Computed values

a V_O carrying 2 extra H atoms near the Al2O3/GaN(0001) heterointerface (4.8 Å into amorphous Al2O3 from interface 1 (Ga face, (0001), of GaN)) was studied in TASK (remark: one site in one model; one charge is only metastable; the passivant doesn't stay bonded at the defect; the same calculation in HSE06 missed its lab check), where its thermodynamic charge-state transition energy (+3/+2) from the valence band top of GaN equals -1.29 eV. V_N near the Si3N4/GaN interface on the polar faces of GaN (1.4 Å deep in GaN, interface 1, Ga-face (0001) GaN/Si3N4) was studied in HSE06 hybrid DFT (remark: one site in one model; this method missed its lab check), where its thermodynamic charge-state transition energy (+3/+1) from the valence band top of GaN equals 0.44 eV and its thermodynamic charge-state transition energy (+1/0) from the valence band top of GaN equals 3.02 eV. Within TASK, a Ga vacancy with added H near the interface of SiO2 on the polar faces of GaN (3.3 Å deep in GaN, interface 1, Ga-face (0001) GaN/SiO2) (remark: one site in one model; a metastable level in HSE06; the defect moves or rebonds away from this site; an unsure charge correction; the same calculation in HSE06 missed its lab check) is found to have a thermodynamic charge-state transition energy (+4/+3) from the valence band top of GaN of 0.23 eV. a near-interface V_Ga at HfO2/GaN(0001) (4.2 Å into GaN from interface 2, N-face GaN (000-1) / HfO2, 4-fold N coordination) was studied in r2SCAN meta-GGA (remark: one site in one model; the defect moves or rebonds away from this site; includes a wider rearrangement of the stack; the same calculation in HSE06 missed its lab check), where its thermodynamic charge-state transition energy (+3/-1) from the valence band top of GaN equals 0.73 eV. Within TASK, oxygen vacancy near the Al2SiO5/GaN(0001) interface (interface 2: N-polar GaN (000-1) vs. amorphous Al2SiO5, site 3.7 Å inside the Al2SiO5, bonded to 1 Al + 1 Si) (remark: one site in one model; a metastable level in HSE06; includes a wider rearrangement of the stack; not converged with the cell's size; the same calculation in HSE06 missed its lab check) is found to have a thermodynamic charge-state transition energy (+1/0) from the valence band top of GaN of 2.38 eV. near-interface Ga vacancy in a pseudomorphic Al0.5Ga0.5N/GaN(0001) heterostructure (d = 1.0 Å into Al0.5Ga0.5N from interface 2, (000-1) N-face of GaN abutting Al0.5Ga0.5N, NN: 4 N) was studied in HISS (remark: one site in one model; a metastable level in HSE06; a broken-symmetry spin state; the same calculation in HSE06 missed its lab check), where its thermodynamic charge-state transition energy (+1/0) from the valence band top of GaN equals 1.32 eV. C at the N site near the interface of pseudomorphic Al0.25Ga0.75N on a GaN(0001) substrate (3.6 Å into the Al0.25Ga0.75N from interface 1, the Ga face, (0001), of GaN against Al0.25Ga0.75N) was studied in TASK (remark: one site in one model; the same calculation in HSE06 missed its lab check), where its thermodynamic charge-state transition energy (0/-1) from the valence band top of GaN equals 0.51 eV.